Ba4 In1 Zn2 (R-3m) by r2SCAN → heat of formation -0.2 eV per atom
Pt2 Si2 Zn1 (C2/m) by r2SCAN → plasma energy ħω_p 4.44 eV, rms band velocity at the Fermi level 6.72 ×10⁵ m/s, figure of merit ρ<sub>0λ</sub> 17.7 ×10⁻¹⁶ Ω m², minimum plasma energy ħω_p 4.04 eV, maximum plasma frequency 4.76 eV, resistivity scaling figure of merit ρλ for the best axis 15.5 ×10⁻¹⁶ Ω m²
Al1 C2 Hf1 Ta2 (P6<sub>3</sub>/mmc) by r2SCAN → N_5d(E<sub>F</sub>) of Hf in states/(eV·Hf atom) 0.15, N_5d(E<sub>F</sub>) of Ta in states/(eV·Ta atom) 0.48, N_3p(E<sub>F</sub>) of Al in states/(eV·Al atom) 0.068, N_2p(E<sub>F</sub>) of C in states/(eV·C atom) 0.12
F2 I2 Sr1 Yb1 (P4mm) by r²SCAN+rVV10 → heat of formation -3.0 eV per atom